Within DFT-PBEsol, AgCu2Ir (space group C2/m) is found to have an average distance from the Cu site to its 12 nearest neighbors of 2.682 Å.